Calculated properties

Within r2SCAN+rVV10, GeTeTm₂ [R-3m] is found to have a compression modulus of 70 GPa.

Within r2SCAN, Ac₃AuPt₈ [R3m] is found to have a compression modulus of 139 GPa.

PdSn [P6₃/mmc] was studied in r2SCAN, where its compression modulus equals 118 GPa.

C₂HfZr₂ [C2/c] was studied in r2SCAN, where its compression modulus equals 170 GPa.

Within r2SCAN+U, Ni2InNbO6 [R3] is found to have a compression modulus of 182 GPa.

Within r2SCAN, IrSb2 [P21/c] is found to have a compression modulus of 129 GPa.

Sc2ZrAg [Fm-3m] was studied in LDA, where its compression modulus equals 82 GPa.

B₂CaNiRu [Fdd2] was studied in r2SCAN, where its compression modulus equals 149 GPa.

CuMnO₄V [Cmcm] was studied in r2SCAN+U+rVV10, where its compression modulus equals 127 GPa.

Within r2SCAN, Ag₄GeO₄ [P4₂/n] is found to have a compression modulus of 60 GPa.

Within r2SCAN+U, CuF₆Pb [P-1] is found to have a compression modulus of 28 GPa.

Within r2SCAN, Fe₄Mn₈Y [Cm] is found to have a compression modulus of 81 GPa.

Within r2SCAN+U, F₅NiY [C2/c] is found to have a compression modulus of 100 GPa.

Within PBEsol, Co₂CuNi₄ [R-3m] is found to have a compression modulus of 225 GPa.

SnTlY [I4₁/amd] was studied in r2SCAN+rVV10, where its compression modulus equals 64 GPa.

Within r2SCAN, HgTi [P4/mmm] is found to have a compression modulus of 113 GPa.

Cu₄FePd₁₅ [P4/mmm] was studied in r2SCAN, where its compression modulus equals 180 GPa.

Ca₅GeSi₂ [I4/mcm] was studied in r2SCAN, where its compression modulus equals 43 GPa.

Within r2SCAN+rVV10, PdSb₂Y₂ [P-4m2] is found to have a compression modulus of 81 GPa.

Mg₂Mn₃O₈ [P6₃mc] was studied in r2SCAN+U, where its compression modulus equals 158 GPa.

Within r2SCAN+rVV10, AsNa [P2₁/c] is found to have a compression modulus of 30 GPa.

Within r2SCAN, Se₄Ta₃ [P6₃/m] is found to have a compression modulus of 83 GPa.

Fe4Co3 [R-3m] was studied in r2SCAN, where its compression modulus equals 196 GPa.

Within r2SCAN+U, Ni₉O₁₀ [P-1] is found to have a compression modulus of 189 GPa.

Within r2SCAN, BiCa₂Pd₂ [Immm] is found to have a compression modulus of 66 GPa.

Within r2SCAN, Ga₃KMg₅ [Cmcm] is found to have a compression modulus of 34 GPa.

Within r2SCAN+rVV10, AsBe₂P₃Si₂ [C2] is found to have a compression modulus of 97 GPa.

CuLi₄Ni₃O₁₆P₄ [Pm] was studied in r2SCAN+U, where its compression modulus equals 106 GPa.

Within r2SCAN, LiO₄PZn [Pna2₁] is found to have a compression modulus of 58 GPa.

ruarsite (AsRuS) [P2₁/c] was studied in r2SCAN, where its compression modulus equals 166 GPa.

W3P [I-42m] was studied in r2SCAN, where its compression modulus equals 309 GPa.

Within r2SCAN+U, Ni₃₄O₄₀Ti₃ [I4/mmm] is found to have a compression modulus of 191 GPa.